DFT results

Ba₂PdZn₃ (space group #69) by DFT (r2SCAN) => resistivity × MFP, worst axis 21.8 ×10⁻¹⁶ Ω m²
K₂PbNb₂O₇ (space group #139) by hybrid DFT (HSE06) => calculated E_gap 2.67 eV
Mg4ZnGa2 (space group R-3m) by DFT (r2SCAN) => small-sphere absorption in water over the 400–700 nm range 8.1 μm²/μm³, small-sphere absorption in water over the 700–1350 nm range 3.9 μm²/μm³
Na₃Ce₂ThS₆ (space group #12) by DFT (r2SCAN) => largest sphere-integrated spin magnetisation 1.10 Bohr magnetons
Ca₂Os₂I (space group #194) by r²SCAN+rVV10 => plasma frequency 2.21 eV, Fermi velocity v_F (rms) 4.65 ×10⁵ m/s, ρ_0 × λ 50.6 ×10⁻¹⁶ Ω m², minimum plasma energy ħω_p 0.12 eV, ħω_p (max) 2.70 eV, ρ × λ (best axis) 33.8 ×10⁻¹⁶ Ω m²
garnet-type Ca₃Zn₃Te₂O₁₂ by DFT (r2SCAN) => electron effective mass m* 0.40 m0
Pd₆AuIn₅ (space group #71) by DFT (r2SCAN) => hyperbolic bandwidth 0.00 eV, mean interband ε″ (800–2500 nm) 8.6
Mn₂SiSe₄ olivine by r²SCAN shifted to the HSE06 gap => calculated blueshift of the absorption onset from the bandgap 0.64 eV, absorption threshold for vertical transitions at α = 10 μm⁻¹ 3.09 eV, direct-transition absorption coefficient α(589 nm) 0.0051 per μm, ideal solar cell efficiency for a 0.5 μm thick absorber with direct absorption only 8.9 %
Ta₃AsSe₃ (space group #176) by DFT (r2SCAN) => absolute value of the nuclear quadrupole coupling constant of arsenic 3.42 MHz, maximum arsenic nuclear quadrupole resonance (NQR) frequency 1.71 MHz, V_zz(Se) 3.66 ×10²¹ V/m², asymmetry parameter of the electric field gradient at Se 0.04
Sr₁₆V₈O₃₁ (space group #1) by r²SCAN+U => rigidity modulus 71.6 GPa, elastic modulus (E) 180 GPa, ν 0.26, density 5.12 g cm⁻³, bulk modulus −V(∂P/∂V) 124 GPa, A_U 0.05
BaPb₂Sn₃Te₆ (space group #12) by r²SCAN+rVV10 => electron occupation of the 5p subshell per barium atom 6.0, centre of gravity of the occupied Ba 5p states with respect to the top of the valence band -13.41 eV, electron occupation of the 6s subshell per lead atom 1.9, centre of gravity of the occupied Pb 6s states with respect to the top of the valence band -7.84 eV, electron occupation of the 6p subshell per lead atom 1.8, electron occupation of the 5s subshell per tin atom 1.9
BaCu₃Rh₄O₁₂ (space group #204) by r²SCAN+U => interband part of Im ε(ω) at a photon energy of 3 eV 8.4, interband part of Im ε(ω) at a photon energy of 5 eV 5.3
Cs₂Au₂Cd₃ (space group #12) by DFT (r2SCAN) => E_form -0.25 eV/atom
Tutton salt Cs₂Mg(SeO₄)₂·6H₂O by r²SCAN shifted to the HSE06 gap => absorption threshold for vertical transitions at α = 1 μm⁻¹ 6.96 eV, calculated blueshift of the absorption onset from the bandgap 0.77 eV, absorption threshold for vertical transitions at α = 10 μm⁻¹ 7.42 eV, direct-transition absorption coefficient α(589 nm) 0.00 per μm, ideal solar cell efficiency for a 0.5 μm thick absorber with direct absorption only 0.0 %
MgAu₂ZnGa (space group #156) by DFT (r2SCAN) => free-carrier plasma energy without interband screening 6.24 eV, lowest plasmon energy 10.91 eV, localised surface plasmon Q factor (−ε_1/ε_2) for 633 nm light 0.12, solar absorptance at zero transmittance 38 %, visible transmittance T_vis at a film thickness of 10 nm 20 %, hyperbolic bandwidth 0.00 eV
V₅MoFe₄ (space group #123) by DFT (r2SCAN) => interband part of Im ε(ω) at a photon energy of 0.5 eV 73, interband part of Im ε(ω) at a photon energy of 0.75 eV 40, interband part of Im ε(ω) at a photon energy of 1 eV 37, interband part of Im ε(ω) at a photon energy of 1.25 eV 29, interband part of Im ε(ω) at a photon energy of 1.5 eV 24, interband part of Im ε(ω) at a photon energy of 2 eV 24
Pb3I4Br2 (space group R-3m) by hybrid DFT (HSE06) => calculated E_gap 2.90 eV
K₂Co₃(SO₄)₃(OH)₂·2H₂O (space group #36) by r²SCAN+U => electron effective mass for density of states calculations 17 m0, effective density of states in the conduction band at 300 K 1.8e+21 cm⁻³, energy separation to the next conduction band of the same spin 0.00 eV, energy of the opposite-spin conduction band minimum above the CBM 0.09 eV, valence-band hole effective mass 24 m0, hole DOS mass m_dh 11 m0
Sr₃Zn₉Ga₂ (space group #71) by DFT (r2SCAN) => volume 20.1 Å3/atom
Na₁₀CaSi₁₂ (space group #217) by hybrid DFT (HSE06) => calculated E_g (direct) 1.49 eV, calculated E_g (with SOC) 1.37 eV
Mg2Rh2Ge3 (space group C2/m) by DFT (r2SCAN) => plasma frequency 4.79 eV, Fermi velocity v_F (rms) 6.94 ×10⁵ m/s, ρ_0 × λ 16.3 ×10⁻¹⁶ Ω m², minimum plasma energy ħω_p 4.16 eV, ħω_p (max) 5.42 eV, ρ × λ (best axis) 13.2 ×10⁻¹⁶ Ω m²
RbVOF3 (space group Pbam) by r²SCAN+U => electron effective mass for density of states calculations 24 m0, effective density of states in the conduction band at 300 K 2.9e+21 cm⁻³, energy separation to the next conduction band of the same spin 0.00 eV, hole DOS mass m_dh 41 m0, effective DOS N_v (T = 300 K) 6.5e+21 cm⁻³, ΔE to next VB (same spin) 0.00 eV
TiV₂Ir (space group #216) by DFT (r2SCAN) => L* (CIELAB colour) 81, a* 2, colour coordinate b* -1, C* (CIELAB color) 2
LaCuZn₂Ga (space group #44) by DFT (r2SCAN) => electron occupation of the 3d subshell per zinc atom 9.9, zinc 3d band centre (filled states only, Fermi level at zero) -7.28 eV, electron occupation of the 4s subshell per gallium atom 1.4, gallium 4s band centre (filled states only, Fermi level at zero) -6.24 eV, electron occupation of the 4p subshell per gallium atom 2.9, gallium 4p band centre (filled states only, Fermi level at zero) -2.43 eV